Simulation summary

Q: What does one-shot HSE06 on r²SCAN+rVV10 orbitals and geometries give for an unsupported (010) nanosheet comprising 4 cationic layers of antipolar Pbca-HfO2 (clean slab, indexed to a 10.0 × 5.2 × 5.0 Å bulk cell) (remark: not checked against measurements; it may have no barrier to the lower form; only metastable; the k-mesh can miss a band edge)?
A: The electron affinity (from the bulk band edge, mean of both faces) is 3.80 eV.

Q: What does r²SCAN+rVV10 give for a free-standing α-Al2O3(0001) thin film (corundum, R-3c, 8 cation layers) (hkl in the 4.8 × 4.8 × 13.0 Å cell setting, O → 2 F substitution at a coverage of 1 per 20 Å² on each surface) (remark: not checked against measurements; the k-mesh can miss a band edge)?
A: The electron affinity (from the bulk band edge, mean of both faces) is 3.38 eV.

Task: estimate the r²SCAN+rVV10 result for a free-standing (010) film of 2 cation layers cut from polar orthorhombic (Pca21) ZrO2 (polar axis c, with 2 H2O taken up on each face per 27 Å² cell) (remark: not checked against measurements; sensitive to the arrangement of H; the k-mesh can miss a band edge).
Answer: electron affinity (from the bulk band edge, mean of both faces) 2.62 eV

Task: estimate the r²SCAN+rVV10 result for a slab model of the orthorhombic Pca21 Hf0.5Zr0.5O2 (111) surface (free-standing, 5 cation layers) (c is the polar axis, cation planes alternate between Hf and Zr, per 1×2 cell of 91 Å²: 3 × F⁻ addition on the positive surface, 3 × O-to-F exchange on the negative surface) (remark: not checked against measurements; the k-mesh can miss a band edge).
Answer: electron affinity (from the bulk band edge, polarization's positive face) 2.68 eV and electron affinity (from the bulk band edge, polarization's negative face) 2.09 eV

Task: estimate the r²SCAN+rVV10 result for a free-standing (101) film of 4 cation layers cut from anatase (I41/amd) TiO2 (2×1 cell, with 2 H2O taken up on each face per 39 Å² cell) (remark: not checked against measurements; sensitive to the arrangement of H; the k-mesh can miss a band edge).
Answer: electron affinity (from the bulk band edge, mean of both faces) 4.09 eV

Q: What does one-shot HSE06 on r²SCAN+rVV10 orbitals and geometries give for a free-standing (100) film of 5 cation layers cut from rock salt (Fm-3m) AlN (bare) (remark: not checked against measurements; the k-mesh can miss a band edge)?
A: The electron affinity (from the bulk band edge, mean of both faces) is -0.60 eV.

Task: estimate the r²SCAN+rVV10 result for a β-Ga2O3 film (C2/m phase, (001) orientation, free-standing, 4 cation layers) (clean slab, indexed to a 12.2 × 3.0 × 5.8 Å bulk cell) (remark: not checked against measurements; it may have no barrier to the lower form; only metastable; the k-mesh can miss a band edge).
Answer: electron affinity (from the bulk band edge, face with the higher vacuum level) 6.54 eV and electron affinity (from the bulk band edge, face with the lower vacuum level) 5.12 eV

Task: estimate the r²SCAN+rVV10 result for a freestanding (001)-oriented film of GeO2 in the α-PbO2 structure (Pbcn, 5 cation layers thick) (clean slab, indexed to a 4.3 × 5.3 × 4.8 Å bulk cell) (remark: not checked against measurements; the k-mesh can miss a band edge).
Answer: electron affinity (from the bulk band edge, mean of both faces) 6.28 eV